DFT results

[DFT (PBEsol)] GaLaO3 [No. 74], neutral point defect Ga_La, supercell of 30 atoms: mean radial shift ⟨Δr⟩ of the defect's first neighbours (negative if inward) = -0.365 Å, greatest distance moved by any host atom = 0.581 Å
[DFT (PBEsol)] Ni3Sn [P63/mmc], neutral Ni vacancy, 24-atom cell: mean radial shift ⟨Δr⟩ of the defect's first neighbours (negative if inward) = -0.015 Å, greatest distance moved by any host atom = 0.081 Å
[DFT (PBE)] GeSi5 [No. 119], neutral point defect Vac_Si (site 1 of 3), supercell of 30 atoms: mean radial shift ⟨Δr⟩ of the defect's first neighbours (negative if inward) = -0.220 Å, greatest distance moved by any host atom = 0.358 Å
[DFT (PBE)] cubic MgRbF3, neutral point defect Vac_Rb, supercell of 35 atoms: mean radial shift ⟨Δr⟩ of the defect's first neighbours (negative if inward) = 0.041 Å, greatest distance moved by any host atom = 0.050 Å
[DFT (PBEsol)] AlGaIn3Sb5 [No. 160], neutral point defect Ga_Sb (site 4 of 5), supercell of 40 atoms: mean radial shift ⟨Δr⟩ of the defect's first neighbours (negative if inward) = -0.166 Å, greatest distance moved by any host atom = 0.194 Å
[r2SCAN meta-GGA] PdPtGe [P1], neutral Pt vacancy (site 2 of 3), 27-atom cell: mean radial shift ⟨Δr⟩ of the defect's first neighbours (negative if inward) = -0.077 Å, greatest distance moved by any host atom = 0.298 Å
[r2SCAN meta-GGA] Mg2SSe [No. 160], neutral point defect Vac_S (site 2 of 2), supercell of 32 atoms: mean radial shift ⟨Δr⟩ of the defect's first neighbours (negative if inward) = -0.138 Å, greatest distance moved by any host atom = 0.263 Å
[DFT (PBE)] CaF2-type CoSi2, neutral point defect Vac_Si, supercell of 24 atoms: mean radial shift ⟨Δr⟩ of the defect's first neighbours (negative if inward) = -0.014 Å, greatest distance moved by any host atom = 0.015 Å